Calculations on a La–Ta defect pair (La<sub>Hf</sub>–Ta<sub>Hf</sub>) in monoclinic hafnium dioxide (P2<sub>1</sub>/c, #14) (charge -1, spin 1/2, about C1 symmetry, nucleus: Ta with 7 O at 1.98 to 2.25 Å, part of the defect and with the most spin) with r²SCAN on HSE06 geometries yield a spin density integrated over the atom's Voronoi cell of 0.633 electrons.
Calculations on the reaction O-H* + SnMe(NMe2)3 → O-SnMe(NMe2)2* + HNMe2 (first ligand exchange) on SiO<sub>2</sub>(101) (α-cristobalite, 4.9 single silanols/nm²) (1.63 nm² cell) with rev-vdW-DF2//r²SCAN+rVV10 (remark: not checked against measurements) yield a reactant adsorption energy (negative if bound) of -1.33 eV, a reaction energy after byproduct desorption, relative to the separated reactants of -1.34 eV, an overall reaction energy at the most favourable site found (isolated reactants → isolated products) of -1.39 eV, an energy of reaction with all products still adsorbed, relative to the isolated reactants of -1.86 eV and an energy change on desorption of the product molecule (adsorbed → gas) of 0.52 eV.